DFT results

Task: estimate the ωB97M-V/SMD//B3LYP-D4 result for nucleophilic cleavage of the Ge–H bond in Ge(GeH3)2F–H (a cluster model for Ge) by the F⁻ anion in aqueous media (explicit solvation by 3 further H2O, 1 mol dm⁻³ etchant, by an associative mechanism) (remark: this method missed its lab check; a structure keeps a stray imaginary mode).
Answer: electronic energy of the product complex relative to the isolated reactants -42.5 kJ/mol

Task: estimate the ωB97M-V/SMD//B3LYP-D4 result for Si–F bond cleavage in SiF3-F by H3PO4 in aqueous solution (explicit solvation by 3 further H2O, 1 mol dm⁻³ etchant, by an associative mechanism) (remark: this method missed its lab check).
Answer: electronic energy of the product complex relative to the isolated reactants -47.6 kJ/mol

Task: estimate the ωB97M-V/SMD//B3LYP-D4 result for the aqueous cleavage of the Si-N bond of Si(NH2)2(OH)-NHSiH3 (a cluster model of silicon nitride) by H2SO4 (3 further explicit waters, etchant at 1 mol/L, its parts already together, associative path) (remark: this method missed its lab check).
Answer: electronic energy of the product complex relative to the isolated reactants -188.9 kJ/mol

Q: What does ωB97M-V/SMD//B3LYP-D4 give for the aqueous cleavage of the Si-O bond of SiF2-O in the ring SiF2O(SiH2O)2 (a cluster model of strained SiO2) by acid hydrolysis with H3O⁺ (3 further explicit waters, etchant at 1 mol/L, associative path) (remark: this method missed its lab check; probably too high, as the hydronium must stay beside the bond)?
A: The electronic energy of the product complex relative to the isolated reactants is -27.0 kJ/mol.

Task: estimate the ωB97M-V/SMD//B3LYP-D4 result for the aqueous Si(GeH3)F2-GeH3 + HF reaction (Si–Ge cleavage, SiGe cluster model) (explicit solvation by 3 further H2O, 1 mol dm⁻³ etchant, by an associative mechanism) (remark: this method missed its lab check).
Answer: electronic energy of the product complex relative to the isolated reactants -133.7 kJ/mol

Task: estimate the ωB97M-V/SMD//B3LYP-D4 result for aqueous Ge-Si scission with NH2O⁻ as the etching species (Ge(SiH3)(OH)2-SiH3 cluster for SiGe) (explicit solvation by 3 further H2O, 1 mol dm⁻³ etchant, by an associative mechanism) (remark: this method missed its lab check).
Answer: electronic energy of the product complex relative to the isolated reactants -77.7 kJ/mol

Task: estimate the ωB97M-V/SMD//B3LYP-D4 result for the aqueous cleavage of the Si-Si bond of SiH(SiH3)F-SiH3 (a cluster model of silicon) by OH⁻ (3 further explicit waters, etchant at 1 mol/L, associative path) (remark: this method missed its lab check).
Answer: electronic energy of the product complex relative to the isolated reactants -175.0 kJ/mol

Q: What does ωB97M-V/SMD//B3LYP-D4 give for F⁻-induced Si–N bond scission in Si(NHSiH3)(NH2)2-NH2 (a cluster representing silicon nitride) in water (explicit solvation by 3 further H2O, 1 mol dm⁻³ etchant, by an associative mechanism) (remark: this method missed its lab check)?
A: The electronic energy of the product complex relative to the isolated reactants is -80.8 kJ/mol.

Task: estimate the ωB97M-V/SMD//B3LYP-D4 result for the aqueous cleavage of the Si-O bond of Si(OH)3-OAl(OH)3⁻ (a cluster model of a silicate of Al) by OH⁻ (explicit solvation by 3 further H2O, 1 mol dm⁻³ etchant, by an associative mechanism) (remark: this method missed its lab check; continuum solvation is poor at so high a charge; includes the metal's uptake of water; the metal may hold too few waters; forms with a further bridge, which can be much lower, were left out).
Answer: electronic energy of the product complex relative to the isolated reactants -69.0 kJ/mol

Q: What does ωB97M-V/SMD//B3LYP-D4 give for HF-mediated Ge–O cleavage of Ge(OH)3-OSi(OH)3 in water (cluster model for the oxide of SiGe) (explicit solvation by 3 further H2O, 1 mol dm⁻³ etchant, by an associative mechanism) (remark: this method missed its lab check)?
A: The electronic energy of the product complex relative to the isolated reactants is -57.8 kJ/mol.

Task: estimate the ωB97M-V/SMD//B3LYP-D4 result for the aqueous etch step in which the Si-O bond of the Ga-silicate cluster Si(OH)3-OGa(OH)2(H2O) is acid-hydrolyzed with H3O⁺ (explicit solvation by 3 further H2O, 1 mol dm⁻³ etchant, by an associative mechanism) (remark: this method missed its lab check; includes the metal's uptake of water; the metal may hold too few waters; forms with a further bridge, which can be much lower, were left out).
Answer: electronic energy of the product complex relative to the isolated reactants -68.2 kJ/mol

Task: estimate the ωB97M-V/SMD//B3LYP-D4 result for the cleavage of the Sn–O bond by aqueous F⁻ in the Sn(OH)3-OSn(OH)3 cluster model of SnO2 (4 added explicit waters, c(etchant) = 1 mol/L, via initial addition of the new group to the metal) (remark: this method missed its lab check; includes the metal's uptake of water; the metal may hold too few waters; forms with a further bridge, which can be much lower, were left out).
Answer: electronic energy of the product complex relative to the isolated reactants -175.3 kJ/mol